Computed values

| crystal | symmetry | case | functional | remark | calculated band gap [eV] |
|---|---|---|---|---|---|
| monoclinic TaSc₂LiO₆ | No. 14 | - | DD-r²SCANH | - | 6.48 |
| tetragonal Al₂SiSe | No. 122 | lattice fixed to that of Al₂SiTe | HSE06 hybrid DFT | - | 1.95 |
| Mg3Mn3Se4Te2 | P3m1 | +2% biaxial strain in the (0001) plane | DFT (PBEsol) | not the ground state; doubtful: the gap is so narrow that the bands may be crossed or inverted | 0.02 |
| orthorhombic FeMnB₂ | No. 38 | biaxial ε_∥ = +1.5%, (001) plane | AM05 | - | 0.00 |
| monoclinic Zn₅CdSSe₅ | No. 8 | +1.2% [001]/[010] shear strain | DD-r²SCANH | - | 2.81 |
| monoclinic InScS₃ | No. 11 | lattice fixed to that of ScInSe₃ | DD-r²SCANH | - | 3.31 |
| trigonal Ag₂PdY₃ | No. 164 | - | LAK | - | 0.00 |
| BaMg2Sb2O8 | R-3 | - | evGW@r²SCAN | - | 5.36 |
| trigonal lithium hexafluorogermanate | No. 162 | - | TM | - | 6.24 |
| tetragonal Zn₃CaSr₂ | No. 123 | - | HSE06 hybrid DFT | - | 0.00 |
| orthorhombic GaZn₂NO₂ | No. 36 | - | HSE06 hybrid DFT | - | 2.61 |
| tetragonal Ni₂PtIrSi₂ | No. 99 | - | DFT-LDA | - | 0.00 |